[r2SCAN + Landauer transport] Mn at the Σ3(111)[1-10] symmetric tilt CTB of fcc Ir, substituted for Ir, areal solute concentration 5.21 atoms/nm² (remark: this method missed its lab check on pure metals' clean boundaries; what a magnetic solute adds depends strongly on the functional; may not be converged): segregation-induced change in GB specific resistance = 0.34 fΩ m², area-specific resistance = 0.437 fΩ m², mean electron reflectance = 45.3 %, Landauer conductance per unit area = 1.036 ×10¹⁵ S/m²
[DD-PBE0 on HSE06 geometries] rock-salt MgO, (Ti_Mg + F_O) complex, charge 0, spin 3/2, about Cs symmetry, nucleus: O with 5 Mg at 2.00 to 2.11 Å and 1 Ti at 2.22 Å, 2.22 Å from the atom with the most spin, mean of 2 alike: isotropic ¹⁷O HFCC = -6.64 MHz, electron–nuclear dipolar coupling constant T for ¹⁷O (A∥ = A_iso + 2T) = 1.59 MHz, ¹⁷O quadrupole coupling constant = -0.17 MHz, local spin population from Voronoi analysis = 0.083 electrons
[r2SCAN+rVV10] (10-14) facet of MgCl2, top Mg atom (originally bonded to 5 Cl) carrying 1 dmae (the surface has 1 Cl fewer; dmae = 2-dimethylaminoethoxide), 1.56 nm² surface cell: Mg Bader charge = 1.74 e, total ligand charge by Bader partitioning = -0.88 e, outward movement of the Mg atom = 0.28 Å, shortest bond length between the Mg atom and the surface = 2.43 Å, number of remaining Mg–surface bonds = 4
[B3LYP-D4/C-PCM] TS3 for H2O2 oxidation of the Ga–P bond in Ga(OH)2(H2O)–PH2, a GaP cluster model, in aqueous solution, 4 further explicit waters, etchant at 1 mol/L, multistep oxidation; at this point: P-O forms, Ga-P breaks, O-O breaks and H transfer: Ga–P(leaving group) distance = 2.909 Å, magnitude of the imaginary frequency ν‡ = 566 cm-1
[optB88-vdW on rev-vdW-DF2 geometries] unmodified RuAl (110) surface, ordered monolayer of the thiol C12H26S (R-SH → RS* + ½ H2, R = dodecyl), areal density 3.99 nm⁻², 1-molecule supercell (remark: this kind of calculation missed its lab check; r2SCAN+rVV10's magnetism here may be an artefact; such changes were mostly too negative; noisy by about 0.05 eV): change in work function after coating (Δφ) = -1.21 eV
[RPBE on r2SCAN+rVV10 geometries] metal–insulator–metal stack (P42/nmc HfO2 (100) film, TiN (111) electrodes with N termination, short-circuited), 8 cation planes thick, polar-phase lattice imposed, pseudocubic Miller indices, fourfold axis in the interface plane along the polar phase's long axis, rock-salt TiN strained to the film, atomically sharp single-domain model (remark: not checked against measurements; an electrode reconstructed; an electrode reconstructed in the reference capacitor): change in the capacitor's total energy on going from the polar film to this phase = -7 meV per formula unit, combined interface and field term in the energy relative to the polar-film capacitor = -0.89 J/m2
[RPBE//r2SCAN+rVV10] (001) facet of SnF4, reaction Sn(CH3COO)2* + 2 F* → Sn vacancy + SnF2(CH3COO)2(g) at a top Sn atom (originally bonded to 6 F), 1.65 nm² surface cell (remark: not checked against measurements): desorption energy (E_des) of the etch product = 0.44 eV
[PBEsol ΔSCF on r2SCAN+rVV10 geometries] clean monoclinic HfO2(001) surface, F atom (bonded to C, and to Hf of the surface) of intact adsorbed hexafluoroacetylacetone (enol), adsorbed at an areal density of 0.95/nm² (remark: not checked against measurements; the surface is metastable, as it has a lower form; at best metastable, as a reacted form is lower; a bond of the surface opens): core-level F 1s binding-energy shift relative to F bonded to C in gaseous Hhfac, a mean over 3 such atoms = -0.70 eV
[HSE06] ordered Hf0.5Zr0.5O2 in Pc, no. 7, N_i, total magnetic moment 1 μB for q = -2 and 0 μB for q = -3 (remark: one charge is never the lowest (negative U); the same atoms are lower as another defect; the host also self-traps holes; such barriers missed their lab check, and real ones can be far lower): nonradiative hole capture barrier in the Marcus approximation, charge state -3 before capture = 0.22 eV
[RPBE on rescaled r2SCAN geometries] excess helium atom in a-Ti35Al15N50, not ZPE-corrected, mean across cells (remark: not checked against measurements; leaves out a cell with no converged saddle; for H in metallic glasses such barriers are mostly above the measured ones; a learned potential made the glass): permeation activation energy E_perm per helium atom, from the gas phase = 2.84 eV
[HSE06 on r2SCAN geometries] amorphous oxide of In and Ga in the atomic ratio 1:5, O atom (bonded to 1 In and 2 Ga at 1.86 to 2.06 Å), defect-free quenched configuration #3 (remark: such values missed their lab check; a learned potential made the glass): ¹⁷O QCC (C_Q) = 4.92 MHz
[r2SCAN] Mo in Im-3m, no. 229, ordered substitutional alloy with P occupying 1/16 of the Mo sites, neutral Mo15P supercell, space group Pm-3m (remark: good to about 1 Å³): solute-induced change in volume ΔV per atom of phosphorus, referenced to the pure matrix = -4.5 Å³
[HSE06 on r2SCAN+rVV10 geometries] tetragonal (P42/nmc) Hf0.5Zr0.5O2 with Er on 6.25% of the cation sites and compensating vacancies on 1.56% of the O sites, clamped to the polar phase's (001) plane at -2% biaxial strain, in its own lowest orientation, one quasi-random Hf15Zr15Er2O63 cell (remark: the same calculation in r2SCAN+rVV10 missed its lab check): relative energy with respect to the ferroelectric Pca2_1 film = 10.9 meV per formula unit
[HSE06-D3//r2SCAN+rVV10] GaMe3 adsorbed on GaAs(100)-(2×2), ending in As-S pairs, coverage 0.78 per nm², reacted: split into GaC2H6 (on As and S) and CH3 (on As), 1 Ga-C bond opened (remark: not checked against measurements; other products may be lower): ΔE_ads, reactive, from the gas phase (exothermic < 0) = -2.38 eV
[TASK] Si on Hf's site near the interface of HfO2 on Si(001), 2.4 Å from the lower Si(001) interface (interface 2) into the amorphous HfO2, bonded to 7 O atoms (remark: one site in one model; shallow levels aren't counted): charge state stable for all Fermi levels in the Si band gap = 0.00 e
[HSE06 on r2SCAN geometries] ZnO (space group P63mc) with 2.08% Ge occupancy of the Zn sites (8.8×10²⁰ Ge atoms per cm³), neutral impurities periodically arranged on sites of 3m symmetry, undoped crystal's r2SCAN cell dimensions, no spin-orbit interaction (remark: this method missed its lab check): conduction-electron optical mass m_opt = 0.479 m0, unscreened free-carrier plasma energy = 2.25 eV
[r2SCAN-D4//ωB97X-D3(BJ)] vapor-phase SiHCl insertion into a bond of RhH(CO)4 producing Rh(SiH2Cl)(CO)4 (remark: the same calculation in ωB97M-V missed its lab check on transition metals' reaction enthalpies): enthalpy of reaction at 298 K = -253.1 kJ mol⁻¹
[HSE06 on r2SCAN geometries] amorphous indium gallium zinc oxide with an atomic ratio of In:Ga:Zn = 1:1:2, O atom (bonded to 1 Ga and 2 Zn; 2.55 Å from the defect) at interstitial H (charge +1; as a hydroxyl; nearest metals In at 2.7 Å, In at 2.8 Å, Zn at 2.9 Å, Zn at 2.9 Å and Ga at 3.1 Å) (remark: such values missed their lab check; a learned potential made the glass): ¹⁷O QCC (C_Q) = 5.37 MHz
[LAK on r2SCAN geometries] amorphous oxide of Ga and Zn in the atomic ratio 1:1, Ga atom (bonded to 4 O; 3.56 Å from the defect) at an O vacancy (charge 0; the missing O was bonded to 2 Ga and 1 Zn; nearest metals Ga at 1.4 Å, Zn at 1.9 Å, Ga at 2.0 Å, Ga at 3.3 Å and Ga at 3.4 Å) (remark: such values missed their lab check; a learned potential made the glass; the sign means little, as η is near 1): ⁷¹Ga quadrupole coupling constant (C_Q) = 14.4 MHz
[r2SCAN ΔSCF on r2SCAN+rVV10 geometries] α-cristobalite SiO2(101) surface with 4.9 single silanol groups per nm², C atom (in C13H17HfO; bonded to 3 H and C; one of 2 alike) of the adsorbed product of the step O-H* + Hf(MeCp)2Me(OMe) → O-Hf(MeCp)2(OMe)* + CH4, adsorbed at an areal density of 0.61/nm² (remark: not checked against measurements; the product may have lower forms): core-level C 1s binding-energy shift (relative to C bonded to 3 H and C in gaseous Hf(MeCp)2Me(OMe)) = -0.24 eV, initial-state part of the C 1s shift (relative to C bonded to 3 H and C in gaseous Hf(MeCp)2Me(OMe)) = 0.40 eV
[HSE06 on r2SCAN geometries] a-InGaZnO4 (cooling rate 3 K/ps), O atom (bonded to 1 In, 2 Ga and 1 Zn; 2.93 Å from the defect) at an O vacancy with one H 2.9 Å away (charge -1; as H on metal; the missing O was bonded to 3 In; the metals nearest to the vacant site are In at 1.9 Å, In at 1.9 Å, In at 2.0 Å, Zn at 2.9 Å and Ga at 3.5 Å) (remark: such values missed their lab check; a learned potential made the glass; metals trap two of the electrons, and in HSE06 such forms are almost never as stable as charge +1; includes a lasting rearrangement of the glass): ¹⁷O QCC (C_Q) = 3.48 MHz
[HSE06+D3(BJ)//r2SCAN+rVV10] Co_6 on bare wz-ZnO(10-10), unreacted with the surface (remark: the same calculation in r2SCAN+rVV10 missed its lab check; a larger cell may hold a lower, longer shape; rests on an intact structure that is metastable against reacting with the surface; the program warned about an electronic state; the flat form isn't level): energy of the non-flat (heaped or upright) geometry referenced to the flat-lying geometry = 0.40 eV
[HSE06 on r2SCAN geometries] amorphous oxide of In and Zn in the atomic ratio 5:1, O atom (bonded to 2 In and 2 Zn; 3.33 Å from the defect) at interstitial H (charge +1; as a hydroxyl; nearest metals In at 2.6 Å, In at 2.6 Å, In at 2.6 Å, In at 2.8 Å and Zn at 2.8 Å) (remark: such values missed their lab check; a learned potential made the glass; includes a lasting rearrangement of the glass): ¹⁷O QCC (C_Q) = 2.60 MHz
[r2SCAN-D4//ωB97X-D3(BJ)] product complex for the gas-phase ligand-exchange reaction AlH(CH3)2 + SiF4 → AlH(CH3)F + SiF3CH3, in the singlet electronic state (remark: not checked against measurements): ΔH_298 with respect to the isolated reactants = -115.0 kJ mol⁻¹